Calculations on BiSF in P6_3mc with r²SCAN yield a volume per atom of 21.8 Å³/atom.
Calculations on MgCrSi2O6 in C2/c with r2SCAN+U yield a volume per atom of 10.9 Å³/atom.